First-principles data

Calculations on the (110) surface of HfTa3WC5 in I4mm (4.5 Å film) with r2SCAN yield a vacuum work function of 3.31 eV.
With LDA, we obtain for Na substituting for Al in Ca4Al6O13 in I-43m (1 in 12) a net μ_spin per cell of 2 μB and a max. atomic spin moment m_s of 0.335 μB.
Calculations on Cu2RbFrTe2 in Cm, no. 8 with PBEsol yield an atomic volume of 33.3 Å³ per atom.
With r2SCAN, we obtain for the (010) face of ordered In0.5Ga0.5P in Cm, no. 8 (6.0 Å film) a conduction band minimum below the vacuum level of 4.70 eV.
With MACE-MPA-0 (machine-learned potential), we obtain for the point defect Sc(Zr) in ZrHf2S2Se4 in P3m1, no. 156 (1 in 4) (remark: doubtful: it includes the strain energy of another functional's geometry) a substitutional energy of 0.14 eV.
With PBEsol, we obtain for AlAuV4B2 in Amm2, no. 38 an atomic volume of 12.4 Å³ per atom.
Calculations on the neutral point defect Rh(Ga) (next to 4 Ga, 8 Rh and 2 Sc) in Ga3Rh4Sc in Pmmm, no. 47 (32-atom cell, from the pure elements) with HSE06 (remark: doubtful: it includes the strain energy of another functional's geometry) yield a formation energy E_f of 1.78 eV.
Calculations on NiCoZn2Mg4F16 in P-1, no. 2 with PBEsol yield a computed energy band gap of 0.52 eV.
With HSE06@PBE, we obtain for the (010) face of LiC2HO2 in P-1, no. 2 (14.1 Å film) a conduction band minimum below the vacuum level of 2.79 eV.
Calculations on the (001) surface of IrAg2Zn8 in Immm (5.7 Å film) with r2SCAN yield a vacuum work function of 4.03 eV.
Calculations on the neutral point defect v(Te) (site 4 of 5) in VMo3S3Te5 in P1, no. 1 (24-atom cell) with r2SCAN (remark: doubtful: the average over energy may be far from the value at the Fermi level itself, and can even change the other way) yield a D(E) averaged from about 0.4 eV below to about 0.4 eV above E_F of 0.244 states/eV per atom.
Calculations on Zn7HgS6Se2 in P3m1, no. 156 with PBEsol+D3 yield a computed largest eigenvalue gap in the neighborhood of the Fermi level of 1.010 eV and a computed HOMO-LUMO gap of 1.010 eV.
Calculations on the (100) face of ZnCa2NAs in P21/m, no. 11 (19.0 Å film) with PBEsol+D3 (remark: doubtful: it includes the strain energy of another functional's geometry) yield a surface energy per unit area of 1.08 J m-2.
Calculations on the point defect Li(Pd) in Pd2PrSi2 in I4/mmm, no. 139 (25% Li) with PBEsol+SOC (remark: not the ground state; doubtful) yield a D(E) averaged from about 0.4 eV below to about 0.4 eV above E_F of 1.583 states/eV per atom.
With MACE-MPA-0+D3(BJ) (machine-learned potential), we obtain for AlSiCN in P3m1, no. 156 a Voigt–Reuss–Hill shear modulus of 133.1 GPa, a Hill-averaged Young's modulus of 331.3 GPa, an elastic constant C11 of 418.5 GPa, an elastic constant C12 of 145.2 GPa, an elastic constant C13 of 78.38 GPa and an elastic constant C33 of 505.7 GPa.
With LDA, we obtain for the (001) face of Mo8W2Ta in C2/m, no. 12 (17.8 Å film) (remark: doubtful: it includes the strain energy of another functional's geometry) a surface energy per unit area of 3.82 J m-2.
Calculations on the (010) surface of Ag3O4 in P21/c (13.8 Å film) with PBEsol yield a D(E) averaged from about 0.2 eV below to about 0.2 eV above E_F of 0.572 states/eV per atom.
With PBEsol+D3(BJ), we obtain for As substituting for Se in Bi3SbSeTe5 in R3m (1 in 4) (remark: doubtful: it includes the strain energy of another functional's geometry) a substitutional energy of 0.87 eV.
Calculations on GaMnLa3S7 in P63, no. 173 with SevenNet-0 (machine-learned potential) (remark: not the ground state) yield a ΔE_f of -1.65 eV atom⁻¹.
With optPBE-vdW, we obtain for the point defect Ga(As) in IrHf4As in P4/mcc, no. 124 (1 in 4) a D(E) averaged from about 0.4 eV below to about 0.4 eV above E_F of 0.918 states/eV per atom.
Calculations on F substituting for O (5-fold site) in Ba3SrTa2O9 in P63/m (1 in 18) with PBEsol yield a computed largest eigenvalue gap in the neighborhood of the Fermi level of 3.689 eV and a computed HOMO-LUMO gap of 0.000 eV.
With HSE06, we obtain for the point defect Se(P) in Fe2LaPN in Cmcm, no. 63 (1 in 6) (remark: doubtful: it relaxed to a cell whose proportions differ from the given one's by over 8%) a D(E) averaged from about 0.4 eV below to about 0.4 eV above E_F of 0.179 states/eV per atom, an electron spin polarization in an energy window around E_F of -81.58 %, a net μ_spin per cell of 40.91 μB and a max. atomic spin moment m_s of 3.243 μB.
With PBEsol, we obtain for Rb2ReI6 in Fm-3m (remark: not the ground state) an electron band mass of 0.71 m_e.
With HSE06, we obtain for the (110) face of GaCoMo in I4mm, no. 107 (13.7 Å film) a computed energy band gap of 0.00 eV.